Calculated properties

Compound & Symmetry & System & Method & Change in total relaxation volume on association of the two defects [Å3] & Maximum host-atom displacement [Å] & net Bader charge of manganese [e] & Minimum Mn-Mo distance [Å] & off-centre shift of manganese relative to its lattice site [Å] & net Bader charge of nitrogen [e] \\
\hline
Mo & #229 & Mn_Mo-N_i pair, cell with 108 lattice sites, defect–defect distance 3.52 Å, 2 bridging host atoms, N 6-fold coordinated to Mo & DFT-r2SCAN & 0.2 & 0.37 & 0.27 & 2.74 & 0.03 & -1.51 \\